Calculated properties

crystal & symmetry & system & functional & remark & work function [eV] \\
\hline
SnZnSSe & - & zinc-site indium in a sheet, 1 in 9 & AM05 & doubtful & 4.1 \\
Pd3AuSn2Sb6 & R-3 & (0001) surface, 7.5 Å film & PBEsol & doubtful: the k-mesh, or the interpolation on it, may be too coarse & 4.6 \\
CuZn3Ga(100) slab & Cmcm, orthorhombic & 6.4 Å film & r2SCAN+D3(BJ)-ATM & - & 4.6 \\
MoSn2O6(001) slab & P4_2/mnm, tetragonal & 14.6 Å film & r2SCAN & - & 4.3 \\